Calculated properties

We ran rev-vdW-DF2 on P_Sn in free-standing monolayer 1T-SnS2 (remark: a lower bound, as the guest's own compounds aren't counted; not checked against measurements) and found that its zero-charge formation energy under tin-rich conditions, with phosphorus from black phosphorus is 1.84 eV and its zero-charge formation energy under sulfur-rich conditions, with phosphorus from black phosphorus is 0.73 eV.
We ran HSE on polar orthorhombic (Pca21) ZrO2 with Y on 12.5% of the cation sites and W on 6.25% of the cation sites (at zero stress, single quasirandom Zr26Y4W2O64 supercell without domain walls, tensor axes: 1 long axis, 3 along P (P = 0 in fluorite)) (remark: not checked against measurements) and found that its piezoelectric modulus e33 is -1.66 C/m², its piezoelectric modulus e31 is -2.51 C/m², its piezoelectric modulus e32 is -1.83 C/m², its piezoelectric modulus e15 is -0.41 C/m² and its piezoelectric modulus e24 is 0.47 C/m².
We ran r2SCAN-D4 on a saddle from the learned potential OrbMol-v2 on the gas-phase silylation reaction RuCl4 + SiH4 → Ru(SiH3)Cl3 + HCl (remark: not checked against measurements; DFT didn't confirm this saddle; a ground state's spin is unsure) and found that its saddle-point electronic energy on the singlet PES relative to the reactant asymptote is 77.5 kJ mol⁻¹ and its transition-state electronic energy relative to the separated reactants (triplet path) is -13.6 kJ/mol.
We ran r2SCAN on r2SCAN+rVV10 geometries on an isolated slab with 5 metal-atom layers built from bulk P21/c HfO2 in the (-111) orientation (4 added O (peroxo) per side per 44 Å² cell) (remark: not checked against measurements) and found that its specific surface energy (mean of both faces, relative to the crystal and free O2 at 0 K) is 2.31 J/m², its total energy referenced to the bulk monoclinic (P21/c) crystal and isolated O2 molecules at T = 0 K is 627.8 meV per cation, its reaction energy per O added to the bare film as a peroxide from O2 (negative if favourable) is 0.711 eV and its abs. face-to-face vacuum-level offset is 0.00 eV.
When wurtzite-type Al0.67Sc0.33N with lanthanum substituted on 8.33% of the cation sites ((0001) film, equibiaxial strain +1%, one SQS realization, cell contents Al28Sc16La4N48) is calculated with DFT-LDA (remark: not checked against measurements), the stiffened longitudinal acoustic velocity along c is 7.89 km s⁻¹.
We ran r²SCAN on a defect pair of a silicon vacancy and phosphorus replacing silicon in hafnon (hafnium silicate) (minimum-energy configuration at every charge state) (remark: not checked against measurements) and found that its defect relaxation volume for q = 0 is 1.1 Å^3.
When an O atom (bonded to 2 Ga and 2 Zn; 2.73 Å from the defect) at interstitial H (charge -1; as H on metal; nearest metals Zn at 1.6 Å, Ga at 2.6 Å, Ga at 2.7 Å, Ga at 3.1 Å and Ga at 3.1 Å) in amorphous In-Ga-Zn oxide (In:Ga:Zn = 2:3:1) is calculated with LAK on r2SCAN geometries (remark: such values missed their lab check; a learned potential made the glass; usually not the lowest form at this charge), the ¹⁷O quadrupole coupling C_Q (eQV_zz/h) is -3.02 MHz.
When a substrate-free layer, 0.2 nm thick, parallel to the (110) plane of cobalt aluminide (CoAl) [Pm-3m, cubic] (1-atomic-layer slab, [001] transport direction, 300 K) is calculated with GGA-PBEsol (remark: not checked against measurements), the G_ball/W (ΔEF = -0.2 eV) is 3.40 G₀/nm, the G_ball/W (ΔEF = -0.1 eV) is 3.41 G₀/nm, the G_ball/W (ΔEF = +0.1 eV) is 3.83 G₀/nm and the G_ball/W (ΔEF = +0.2 eV) is 3.57 G₀/nm.
We ran B2GP-PLYP-D3(BJ)//ωB97X-D3(BJ) on the gas-phase dissociative electron attachment e⁻ + SiHMe2 → SiHMe⁻ + CH3 (remark: not checked against measurements) and found that its 0 K thermochemical threshold energy is 2.08 eV.
When gaseous SiMeI2⁻ (singlet, anion of: diiodo(methyl)silicon) is calculated with ωB97X-D3(BJ), the Si–C distance is 1.922 Å, the Si(center)–I(ligand) distance is 2.597 Å, the C-Si-I bond angle is 95 degrees and the ∠I–Si–I is 99 degrees.
When zirconium replacing gallium in beta-gallium oxide (q = +1 defects on Ga(oct) sites at 1E20/cm³, excl. free-carrier scattering) is calculated with HSE06 (partly with r2SCAN force constants) + T-matrix and Boltzmann transport (remark: the same calculation in r2SCAN missed its lab check on dopants that give free carriers; the defect's scattering is probably a little low; the longest shear waves are probably too slow), the mean phonon relaxation rate due to defect scattering at 1 THz is 0.12 ns⁻¹.
When the polar Pca2₁ phase of HfO2 with 12.5 cat.% Eu and compensating vacancies on 3.12% of O sites (at zero stress, single quasirandom Hf28Eu4O62 supercell without domain walls, tensor axes: 1 long axis, 3 along P (P = 0 in fluorite)) is calculated with HSE (remark: not checked against measurements), the elastic stiffness coefficient c44 (Voigt notation) is 80 GPa, the elastic stiffness coefficient c55 (Voigt notation) is 58 GPa and the elastic stiffness coefficient c66 (Voigt notation) is 101 GPa.
We ran harmonic transition-state theory on optB88-vdW//rev-vdW-DF2 on CH3CH2I* → C2H5* + I* on Ir(111) (remark: the same calculation in rev-vdW-DF2 missed its lab check on barriers; further bonds break past the saddle) and found that its log10 k_fwd (s⁻¹) at 200 °C is 11.2, its log10 k_fwd (s⁻¹) at 300 °C is 11.5, its log10 k_fwd (s⁻¹) at 400 °C is 11.7, its lg(k_rev/s⁻¹) at 300 °C, site-normalised, unit coverages is 0.8 and its log10 of the reactive sticking coefficient at 300 °C is 0.0.
We ran RPBE//rev-vdW-DF2 on Cl atom transfer from adsorbed SiCl2 to the Si-terminated CoSi2(111) surface, leaving SiCl* and found that its energy barrier for the surface reaction from the adsorbed initial state is 0.77 eV and its saddle-point energy with respect to the gaseous reactant is -0.83 eV.
We ran ωB97M-V//ωB97X-D3(BJ) on gaseous W(NtBu)2(NMe2)2 (name: bis(tert-butylimido)bis(dimethylamido)tungsten (BTBMW)) and found that its N 2p character of the orbital vacated on vertical ionization is 81 %, its H 1s character of the orbital vacated on vertical ionization is 14 % and its r_rms of the orbital vacated on vertical ionisation is 2.5 Å.
We ran rev-vdW-DF2 on the CH3CH/Ru(10-11) adsorption system (remark: some starts fell apart, so it may be short-lived) and found that its shortest interfacial C–Ru bond, adsorbate C to surface Ru is 2.06 Å, its shortest interfacial H–Ru bond, adsorbate H to surface Ru is 1.76 Å, its maximum C–H bond distance in the adsorbate is 1.25 Å and its C–C bond length in the adsorbate is 1.52 Å.
We ran CCSD(T)//ωB97X-D3(BJ) on the gas-phase ion-pair formation e⁻ + AlH(nPr) → AlH⁻ + nPr⁺ (rearranged) + e⁻ (remark: not checked against measurements) and found that its 0 K thermochemical threshold energy is 8.79 eV.
When the Ru(CO)3⁻ + H2O channel of dissociative attachment to Ru(CO)3(OH2) in the gas phase is calculated with B2GP-PLYP-D3(BJ)//ωB97X-D3(BJ) (remark: not checked against measurements), the 0 K thermochemical threshold energy is -0.96 eV.
We ran detailed balance with unit sticking on r2SCAN+rVV10//rev-vdW-DF2 on AlCpCl2 adsorbed on Al-terminated RuAl(100) (remark: the same calculation in rev-vdW-DF2 missed its lab check on binding energies) and found that its common logarithm of the desorption rate coefficient k_des in s⁻¹ at 200 °C is -7.4, its common logarithm of the desorption rate coefficient k_des in s⁻¹ at 300 °C is -3.0 and its common logarithm of the desorption rate coefficient k_des in s⁻¹ at 400 °C is 0.0.
When gaseous Si(O)HBr (name: bromohydridooxosilicon) is calculated with binary-encounter-Bethe (BEB) theory on Hartree-Fock orbitals with an ωB97M-V threshold (remark: not checked against measurements), the total electron-impact ionization cross section at 100 eV is 8.05 Å², the total electron-impact ionization cross section at 200 eV is 6.33 Å², the total electron-impact ionization cross section at 500 eV is 3.68 Å² and the total electron-impact ionization cross section at 1000 eV is 2.22 Å².
We ran r2SCAN+rVV10 on an S atom (bonded to C, and to Rh of the surface) of intact adsorbed COS on clean Rh(111) surface (at a coverage of 1.01/nm²) (remark: at best metastable, as a reacted form is lower) and found that its S–C bond length is 1.59 Å, its S–Rh bond length to the surface is 2.31 Å and its vertical distance above the highest heavy atom of the adsorbate-free surface is 2.4 Å.
We ran r²SCAN on interstitial O in amorphous In-Zn oxide (In:Zn = 1:5) (at a site where it rests at charge 0 as a peroxide ion, with O bonded to Zn at 2.05 Å, In at 2.39 Å, and O bonded to Zn at 2.03 Å, Zn at 2.22 Å) (remark: a learned potential made the glass; not checked against measurements, and a related check on crystals missed; a single hole may be bound too weakly; one site in one model) and found that its effective Hubbard correlation energy U of the defect is -0.69 eV.
We ran r2SCAN+rVV10 on the reaction O-H* + (O)2Zr(C5H5)(NMe2)* → (O)3Zr(C5H5)* + HNMe2 (later ligand exchange; following O-H* + ZrCp(NMe2)3 → O-Zr(C5H5)(NMe2)2* + HNMe2 and then O-H* + O-Zr(C5H5)(NMe2)2* → (O)2Zr(C5H5)(NMe2)* + HNMe2; the grafted Zr is bonded to two O of the surface) on amorphous SiO2 with 4.1×10¹⁴ OH/cm² (1.45 nm² supercell) (remark: not checked against measurements; may be largely strain; one patch of a glass that a learned potential made) and found that its reaction energy to the separated products is 0.24 eV, its ΔE_rxn (adsorbed products, before desorption) is -0.39 eV and its desorption energy of the volatile product is 0.63 eV.
We ran r²SCAN on an In atom (bonded to 6 O; 3.75 Å from the defect) at an O vacancy (charge 0; the missing O was bonded to 1 In and 3 Zn; nearest metals In at 1.6 Å, Zn at 1.8 Å, Zn at 2.3 Å, Zn at 2.4 Å and Ga at 3.6 Å) in amorphous oxide with a metal composition of In:Ga:Zn = 1:1:2 (remark: not checked against measurements; a learned potential made the glass; with the core hole its sign may differ) and found that its In 1s binding energy shift without final-state effects, relative to the In average in the defect-free film is 0.17 eV and its initial-state contribution to the In 1s binding energy shift, referenced to the same atom with no defect present is 0.14 eV.